Calculated properties

With ωB97M(2)//PBE0-D3(BJ), we obtain for the gas-phase reaction W(OMe)6 → WH(OMe)5 + HCHO (remark: not checked against measurements) a reaction enthalpy at 298 K of 186.5 kJ/mol.
With ωB97M-V//PBE0-D3(BJ), we obtain for the gas-phase reaction Se(NEtMe)2 + NH3 → Se(NH2)(NEtMe) + HNEtMe (remark: not checked against measurements) a reaction enthalpy at 298 K of 12.4 kJ/mol, a Gibbs energy of reaction at 298 K and 1 bar of 3 kJ/mol, a Gibbs energy of reaction at 500 K and 1 bar of -6 kJ/mol and a Gibbs energy of reaction at 700 K and 1 bar of -14 kJ/mol.
With ωB97M(2)//PBE0-D3(BJ), we obtain for the gas-phase reaction BMe2(NHiPr) → BHMe2 + HN=CMe2 (remark: not checked against measurements) a reaction enthalpy at 298 K of 217.8 kJ/mol.
Calculations on the gas-phase reaction MoCl3 → MoCl2 + Cl with rev-vdW-DF2//PBE0-D3(BJ) yield a reaction enthalpy at 298 K of 411.8 kJ/mol.
With PBE0-D3(BJ)//ωB97X-D3(BJ), we obtain for the gas-phase reaction SiCl3(CH2CH2CH3) + cyclo[NHSiH2NHSiH2] → SiCl2(CH2CH2CH3)(NHSiH2NHSiH2Cl) (second reactant: a molecular model of a silazane ring of two Si; surface modeled: silicon nitride) (remark: not checked against measurements; a structure keeps a stray imaginary mode) a reaction enthalpy at 298 K of -124.5 kJ/mol.
Calculations on the gas-phase reaction Si(CH3)2(N(CH3)2)2 + Si(NH2)4 → Si(CH3)2(N(CH3)2)(NHSi(NH2)3) + HN(CH3)2 (second reactant: a molecular model of an amino group; surface modeled: silicon nitride) with PBE0-D3(BJ)//ωB97X-D3(BJ) (remark: not checked against measurements) yield a reaction enthalpy at 298 K of -17.0 kJ/mol.
With RPBE//PBE0-D3(BJ), we obtain for the gas-phase reaction cyclo[C(CH3)(SiCl3)CHCHCHCH] → cyclo[C(CH2)CHCHCHCH] + SiHCl3 (remark: not checked against measurements) a reaction enthalpy at 298 K of 74.2 kJ/mol.
Calculations on the gas-phase reaction cyclo[CH(CH(CH3)2)CH2CH2CH(CH3)CH2CH2] → cyclo[CH(CH3)CH2CH2CHCH2CH2] + CH3CHCH3 with ωB97M-V//PBE0-D3(BJ) (remark: not checked against measurements) yield a reaction enthalpy at 298 K of 346.8 kJ/mol.
With ωB97M(2)//PBE0-D3(BJ), we obtain for the gas-phase reaction CH3C(NH)NH2 → CH2C(NH)NH2 + H (remark: not checked against measurements) a reaction enthalpy at 298 K of 403.4 kJ/mol.
Calculations on the gas-phase reaction RuCpEt(CO)2 + H2O → RuEt(OH)(CO)2 + CpH with ωB97M-V//PBE0-D3(BJ) (remark: not checked against measurements) yield a reaction enthalpy at 298 K of 194.5 kJ/mol, a Gibbs energy of reaction at 298 K and 1 bar of 184 kJ/mol, a Gibbs energy of reaction at 500 K and 1 bar of 176 kJ/mol and a Gibbs energy of reaction at 700 K and 1 bar of 169 kJ/mol.
With r2SCAN-D4//PBE0-D3(BJ), we obtain for the gas-phase reaction AsF3 + NH3 → AsF2(NH2) + HF (remark: not checked against measurements) a reaction enthalpy at 298 K of 48.9 kJ/mol.
With PBE0-D3(BJ), we obtain for the gas-phase reaction BMe2Et → BHMe2 + C2H4 (remark: not checked against measurements) a reaction enthalpy at 298 K of 152.5 kJ/mol and a reaction entropy at 298 K and 1 bar of 153 J/(mol K).